Calculated properties

compound; symmetry; case; theory; remark; result
sinoite (Si2N2O); -; (B_Si + B_Si) complex, charge -1, spin 1/2, about C1 symmetry, nucleus: O with 1 B at 1.47 Å and 1 Si at 1.61 Å, 2.51 Å from the atom with the most spin; DD-PBE0 on HSE06 geometries; -; "isotropic ¹⁷O hyperfine coupling a -5.88 MHz; axial ¹⁷O hyperfine coupling b (A∥ = a + 2b) -4.36 MHz; quadrupole coupling eQVzz/h of ¹⁷O -6.86 MHz; net spin on the atom (in its Voronoi cell) 0.022 electrons"
ZrSiO4; I41/amd; (P_Si + P_Si) complex, charge +1, spin 1/2, about Cs symmetry, nucleus: O with 1 P at 1.55 Å and 2 Zr at 2.24 to 2.33 Å, 4.37 Å from the atom with the most spin, mean of 2 alike; PBEsol on HSE06 geometries; this charge is never the stable one; "isotropic ¹⁷O hyperfine coupling a -6.29 MHz; axial ¹⁷O hyperfine coupling b (A∥ = a + 2b) -0.16 MHz; quadrupole coupling eQVzz/h of ¹⁷O -5.12 MHz; net spin on the atom (in its Voronoi cell) 0.002 electrons"
monoclinic HfO2; P21/c; vanadium (V, which isn't a vacancy) on Hf's site, charge -2, spin 3/2, about C1 symmetry, nucleus: O with 3 Hf at 2.09 to 2.21 Å and 1 V at 2.28 Å, 2.28 Å from the atom with the most spin; r2SCAN on HSE06 geometries; in a test radical the isotropic part was over 25% off the all-electron value; "isotropic ¹⁷O hyperfine coupling a -3.20 MHz; axial ¹⁷O hyperfine coupling b (A∥ = a + 2b) 0.60 MHz"
alpha-Al2O3; R-3c; Hf on Al's site next to a vacancy of Al, charge +2, spin 2, about C1 symmetry, nucleus: O with 3 Al at 1.88 to 1.97 Å, with the most spin; HSE06; the ground state is unsure; "isotropic ¹⁷O hyperfine coupling a -13.3 MHz; axial ¹⁷O hyperfine coupling b (A∥ = a + 2b) -30.9 MHz; quadrupole coupling eQVzz/h of ¹⁷O -13.4 MHz; field-gradient asymmetry η 0.20; net spin on the atom (in its Voronoi cell) 0.817 electrons; net s spin on the atom (in its PAW sphere) 0.013 electrons"
ordered Hf0.5Zr0.5O2; Pc; (C_O + Sc_Hf) complex, polar orthorhombic phase, Hf and Zr in alternate (001) planes, charge +2, spin 1/2, on the O site with 1 Hf and 2 Zr at a mean 2.11 Å, about C1 symmetry, nucleus: O with 1 C at 1.41 Å, 2 Zr at 2.19 to 2.35 Å and 1 Hf at 2.25 Å, 1.41 Å from the atom with the most spin; HSE06; -; "isotropic ¹⁷O hyperfine coupling a -7.05 MHz; axial ¹⁷O hyperfine coupling b (A∥ = a + 2b) -11.1 MHz; quadrupole coupling eQVzz/h of ¹⁷O -6.47 MHz; field-gradient asymmetry η 0.15; net spin on the atom (in its Voronoi cell) 0.064 electrons; net s spin on the atom (in its PAW sphere) 0.001 electrons"
monoclinic Ga2O3; -; Bi_Ga defect, charge +1, spin 1/2, on the Ga site with 6 O at a mean 2.00 Å, about Cs symmetry, nucleus: O with 2 Ga at 1.86 to 1.97 Å and 1 Bi at 2.14 Å, 2.14 Å from the atom with the most spin, mean of 2 alike; PBEsol on HSE06 geometries; -; "isotropic ¹⁷O hyperfine coupling a -53.3 MHz; axial ¹⁷O hyperfine coupling b (A∥ = a + 2b) -22.5 MHz; quadrupole coupling eQVzz/h of ¹⁷O 5.30 MHz; net spin on the atom (in its Voronoi cell) 0.140 electrons"
monoclinic ZrO2; P21/c; Si on Zr's site next to Sr on Zr's site, charge -1, spin 1/2, about C1 symmetry, nucleus: O with 3 Zr at 2.03 to 2.14 Å, 2.68 Å from the atom with the most spin; PBEsol on HSE06 geometries; this charge is never the stable one; "isotropic ¹⁷O hyperfine coupling a -5.64 MHz; axial ¹⁷O hyperfine coupling b (A∥ = a + 2b) -7.79 MHz; quadrupole coupling eQVzz/h of ¹⁷O -0.47 MHz; net spin on the atom (in its Voronoi cell) 0.050 electrons"
alpha-quartz SiO2; P3221; Hf on Si's site next to interstitial Cu, charge +2, spin 1/2, about C1 symmetry, nucleus: O with 1 Si at 1.65 Å, 1 Hf at 2.00 Å and 1 Cu at 2.08 Å, 2.08 Å from the atom with the most spin; r2SCAN on HSE06 geometries; in a test radical the isotropic part was over 25% off the all-electron value; "isotropic ¹⁷O hyperfine coupling a -37.7 MHz; axial ¹⁷O hyperfine coupling b (A∥ = a + 2b) -12.7 MHz"
antiferrodistortive TiSrO3; -; Ru_Ti defect, charge 0, spin 1, about C1 symmetry, nucleus: O with 1 Ti at 1.92 Å, 1 Ru at 1.99 Å and 2 Sr at 2.66 Å, 1.99 Å from the atom with the most spin; HSE06; some of the distortion may be the host's own; "isotropic ¹⁷O hyperfine coupling a -0.11 MHz; axial ¹⁷O hyperfine coupling b (A∥ = a + 2b) -3.45 MHz; quadrupole coupling eQVzz/h of ¹⁷O -4.17 MHz; field-gradient asymmetry η 0.24; net spin on the atom (in its Voronoi cell) 0.035 electrons; net p spin on the atom (in its PAW sphere) 0.021 electrons"
cubic Y2O3; Ia-3; Ge on Y's site next to Hf on Y's site, charge -1, spin 1/2, on the Y site with 6 O at a mean 2.28 Å and the Y site with 6 O at a mean 2.28 Å, about C1 symmetry, nucleus: O with 1 Ge at 1.95 Å and 3 Y at 2.26 to 2.37 Å, 1.95 Å from the atom with the most spin; HSE06; -; "isotropic ¹⁷O hyperfine coupling a -5.23 MHz; axial ¹⁷O hyperfine coupling b (A∥ = a + 2b) -6.78 MHz; quadrupole coupling eQVzz/h of ¹⁷O -2.80 MHz; field-gradient asymmetry η 0.18; net spin on the atom (in its Voronoi cell) 0.052 electrons; net s spin on the atom (in its PAW sphere) 0.001 electrons"
MgO; Fm-3m; Hf_Mg defect, charge 0, spin 1, about C2h symmetry, nucleus: O with 6 Mg at 2.07 to 2.11 Å, 4.74 Å from the atom with the most spin, mean of 4 alike; r2SCAN on HSE06 geometries; in a test radical the isotropic part was over 25% off the all-electron value; "isotropic ¹⁷O hyperfine coupling a -6.01 MHz; axial ¹⁷O hyperfine coupling b (A∥ = a + 2b) -0.14 MHz"
rutile TiO2; P42/mnm; Al on Ti's site next to interstitial H, charge +1, spin 1/2, about C1 symmetry, nucleus: O with 3 Ti at 1.95 to 2.00 Å, 2.77 Å from the atom with the most spin; DD-PBE0 on HSE06 geometries; -; "isotropic ¹⁷O hyperfine coupling a -4.87 MHz; axial ¹⁷O hyperfine coupling b (A∥ = a + 2b) -4.92 MHz; quadrupole coupling eQVzz/h of ¹⁷O 1.63 MHz; net spin on the atom (in its Voronoi cell) 0.028 electrons"
ZnGaInO4; P2/m; (Sn_Ga + Zn_Ga) complex, Ga and Zn ordered in rows, charge +1, spin 1/2, about C1 symmetry, nucleus: O with 1 Zn at 1.97 Å and 3 In at 2.17 to 2.19 Å, 2.87 Å from the atom with the most spin; PBEsol on HSE06 geometries; -; "isotropic ¹⁷O hyperfine coupling a -5.05 MHz; axial ¹⁷O hyperfine coupling b (A∥ = a + 2b) -11.1 MHz; quadrupole coupling eQVzz/h of ¹⁷O -1.26 MHz; net spin on the atom (in its Voronoi cell) 0.068 electrons"
wurtzite ZnO; P63mc; (Cu_Zn + S_O) complex, charge 0, spin 1/2, about Cs symmetry, nucleus: O with 4 Zn at 1.98 to 1.99 Å, 2.85 Å from the atom with the most spin; r2SCAN on HSE06 geometries; in a test radical the isotropic part was over 25% off the all-electron value; "isotropic ¹⁷O hyperfine coupling a -5.35 MHz; axial ¹⁷O hyperfine coupling b (A∥ = a + 2b) -1.53 MHz"
2H-AlN; -; (Hf_Al + O_N) complex, charge -1, spin 1/2, about Cs symmetry, nucleus: O with 3 Al at 1.78 to 1.94 Å and 1 Hf at 2.08 Å, part of the defect, 2.08 Å from the atom with the most spin; HSE06; -; "isotropic ¹⁷O hyperfine coupling a 3.96 MHz; axial ¹⁷O hyperfine coupling b (A∥ = a + 2b) -3.42 MHz; quadrupole coupling eQVzz/h of ¹⁷O 2.63 MHz; field-gradient asymmetry η 0.79; net spin on the atom (in its Voronoi cell) 0.021 electrons; net p spin on the atom (in its PAW sphere) 0.007 electrons"
rutile GeO2; -; W_Ge defect, charge +1, spin 1/2, about D2h symmetry, nucleus: O with 3 Ge at 1.87 to 1.92 Å, 3.46 Å from the atom with the most spin, mean of 4 alike; PBEsol on HSE06 geometries; -; "isotropic ¹⁷O hyperfine coupling a -9.10 MHz; axial ¹⁷O hyperfine coupling b (A∥ = a + 2b) -1.21 MHz; quadrupole coupling eQVzz/h of ¹⁷O 7.90 MHz; net spin on the atom (in its Voronoi cell) 0.008 electrons"
hafnon (HfSiO4); -; (Si_Hf + Ti_Hf) complex, charge +1, spin 1/2, about C1 symmetry, nucleus: O with 2 Si at 1.65 to 1.72 Å, 2.68 Å from the atom with the most spin; DD-PBE0 on HSE06 geometries; -; "isotropic ¹⁷O hyperfine coupling a -6.55 MHz; axial ¹⁷O hyperfine coupling b (A∥ = a + 2b) -7.33 MHz; quadrupole coupling eQVzz/h of ¹⁷O -7.07 MHz; net spin on the atom (in its Voronoi cell) 0.038 electrons"
bixbyite In2O3; Ia-3; Cd on In's site, charge +1, spin 1, on the In site with 6 O at a mean 2.19 Å, about C2 symmetry, nucleus: O with 1 Cd at 2.15 Å and 3 In at 2.18 to 2.21 Å, 2.84 Å from the atom with the most spin, mean of 2 alike; HSE06; a lower, rearranged state exists; "isotropic ¹⁷O hyperfine coupling a -6.76 MHz; axial ¹⁷O hyperfine coupling b (A∥ = a + 2b) -8.68 MHz; quadrupole coupling eQVzz/h of ¹⁷O -2.24 MHz; field-gradient asymmetry η 0.51; net spin on the atom (in its Voronoi cell) 0.103 electrons; net s spin on the atom (in its PAW sphere) 0.003 electrons"
rutile SnO2; P42/mnm; C on O's site, charge +3, spin 1/2, about C1 symmetry, nucleus: O with 3 Sn at 2.03 to 2.12 Å, 2.75 Å from the atom with the most spin; DD-PBE0 on HSE06 geometries; "this charge is never the stable one; a lower, rearranged state exists"; "isotropic ¹⁷O hyperfine coupling a -25.4 MHz; axial ¹⁷O hyperfine coupling b (A∥ = a + 2b) -9.39 MHz; quadrupole coupling eQVzz/h of ¹⁷O 6.41 MHz; net spin on the atom (in its Voronoi cell) 0.056 electrons"